Computed values

r²SCAN gives a ScAuGa(11-20) slab in P6_3/mmc (slab thickness = 8.8 Å) a work function Φ of 4.45 eV.
r²SCAN gives a MgIr4(110) slab in I4/m (slab thickness = 8.6 Å) a work function Φ of 5.17 eV.